Simulation summary

| formula | system | method | remark | result |
|---|---|---|---|---|
| Ba(110) on CaF2(110) (fluorite structure) | - | r2SCAN+rVV10 | this method failed a lab check: a work of adhesion's change between two substrates | work of separation 0.45 J/m²; work of adhesion (at most twice the metal's surface energy) 0.45 J/m²; contact angle 82 degrees |
| P63/mmc Cd(0001) on Fd-3m MgSc2S4(100) | - | r2SCAN+rVV10 | - | shortest distance across 2.69 Å |
| In0.9P0.1O1.6/Si | - | dielectric-dependent PBE0 | a learned potential made the glass; this method failed its lab check | theoretical insulator gap 2.995 eV |
| Si0.4Ti0.6O2/GaN | - | r2SCAN with hybrid band edges | a learned potential made the glass; this method failed a lab check: barrier for electrons | electron barrier 1.496 eV |
| VIr/InAs(100) contact | - | DFT (r2SCAN) | - | interface energy 1.24 J/m² |
| amorphous SiO2/largely crystalline HfO2 with a layer of Ba-Sc oxide containing 50% Ba and 50% Sc | - | DFT (r2SCAN) | a learned potential made the glass | threshold shift -0.880 V; added thickness 2.596 Å; energy per cation from its crystalline oxide -0.772 eV |
| 1L h-BN on a Pd(100) electrode | - | r2SCAN+rVV10 | - | unrelaxed work of separation 0.626 J/m²; spacing 2.745 Å; work function of the contact 5.170 eV; change of vacuum level on adding the sheet -1.143 eV |
| substitutional Al on the Si site at the Ti(0001)/4H-SiC(0001) interface | 3.05×10¹⁴ per cm² | DFT (r2SCAN) | the cell has a built-in field; a lone dopant may differ; an idealized interface; this method failed its lab check on Si and Ge | electron barrier 2.19 eV; hole barrier 0.41 eV |
| rhombohedral Ba2NF(01-12) with a monoclinic Hf2Te(001) overlayer | - | r2SCAN+rVV10 | - | shortest distance across 3.44 Å; interface dipole 1.60 eV |
| cubic TiC(100)/rhombohedral InSe(0001) interface | - | r2SCAN+rVV10 with HSE06 band edges | this method failed a lab check: a barrier's change between two metals on one substrate | electron barrier 0.02 eV; hole barrier 1.11 eV |
| monoclinic CuNbO3(110) with a tetragonal MoSi2(001) overlayer | - | r2SCAN+rVV10 | this method failed a lab check: work of separation | work of separation 1.87 J/m² |
| TaB on GaN(000-1) | - | DFT (r2SCAN) | - | interface energy 1.67 J/m² |
| tetragonal CuGaSe2(110) with a tetragonal CdZnTe2(100) [zincblende (110)] overlayer | - | r2SCAN+rVV10 | - | work of separation 0.31 J/m²; shortest distance across 2.68 Å; interface dipole -0.37 eV |
| hexagonal SrIn2P2(0001)/hexagonal CaAgAs(10-10) heterointerface | - | r2SCAN+rVV10 with HSE06 band edges | - | valence offset (film less substrate) -0.57 eV |
| PdSi/Si(100) contact, with interfacial Sr | - | r2SCAN with HSE06 band edges | this method failed its lab check | electron barrier 0.40 eV; hole barrier 0.72 eV |
| Pmmn Ag3Sn(001) on P63/mmc Sm(0001) | - | r2SCAN+rVV10 | - | work of separation 2.38 J/m²; shortest distance across 3.05 Å; contact potential 1.00 eV |
| V3Cr in contact with ZrO2 | - | r2SCAN with HSE06 band edges | a learned potential made the glass; doubtful | hole barrier 4.001 eV |
| orthorhombic SiS2(010) with a cubic LaMg(100) overlayer | - | r2SCAN+rVV10 | this method failed a lab check: work of separation | work of separation 3.46 J/m² |
| NbSi2/AlSb(001) contact | - | DFT (r2SCAN) | - | interface energy 1.56 J/m² |
| Fm-3m TiN(100) on Fm-3m YN(100) | - | r2SCAN+rVV10 with HSE06 band edges | this method failed a lab check: a barrier's change between two metals on one substrate | electron barrier -0.21 eV; hole barrier 1.28 eV |
| Al substituting for Si at the TiN(111)/Si(111) interface | 1.95×10¹⁴ per cm² | DFT (r2SCAN) | a lone dopant may differ; an idealized interface; this method failed its lab check | energy relative to the main interface site (in place of Si, in the interior of Si) 1.20 eV; energy relative to the main interface site (in place of Si, in the sixth atomic layer of Si) 1.00 eV; energy relative to the main interface site (in place of Si, in the third atomic layer of Si) 0.30 eV; energy relative to the main interface site (in place of Si, in the first atomic layer of Si) 0.67 eV; energy relative to the main interface site (in place of Si, in the second atomic layer of Si) 0.00 eV |
| Pd on InGaP2(001) | - | DFT (r2SCAN) | - | interface energy -2.15 J/m² |
| monoclinic LaTaO4(100)/cubic AlAs(110) heterointerface | - | r2SCAN+rVV10 with HSE06 band edges | - | valence offset (film less substrate) -3.78 eV; conduction offset (film less substrate) -0.76 eV |
| YSi/BeTe(110) contact | - | DFT (r2SCAN) | - | interface energy -0.92 J/m² |